{"formula": "near-interface As dangling bond back-bonded to three Ga atoms in HfO₂/GaAs(110)", "case": "1.2 Å into the GaAs from interface 2, the lower (110) face of GaAs against HfO2, total charge +1, reaction: As-H + H in a bond of the channel → bare As + H2", "xc": "HSE06", "remark": "one path at one site in one model; the bonds that change differ from those named; the H2 is bound to the site; a lower spin state wasn't relaxed; not checked against measurements", "relative IS energy (reference: neutral dangling bond alone + H₂ gas + hole at Ev of GaAs) [eV]": -1.21}
{"formula": "Ga DB (As_2O back-bonded) near Al₂O₃/GaAs(001) with Ga termination", "case": "0.5 Å into the GaAs from interface 2, the lower cation-terminated (001) face of GaAs against Al2O3, total charge +1, reaction: Ga-H + H on an anion → bare Ga + H2", "xc": "r2SCAN", "remark": "one path at one site in one model; not checked against measurements", "relative IS energy (reference: neutral dangling bond alone + H₂ gas + hole at Ev of GaAs) [eV]": -0.96, "transition-state energy relative to an isolated neutral dangling bond, gas-phase H₂ and a hole at the valence-band maximum of GaAs [eV]": -0.18, "final-state energy minus the summed energies of the lone neutral dangling bond, gas-phase H₂ and a hole at the GaAs valence band edge [eV]": -0.46}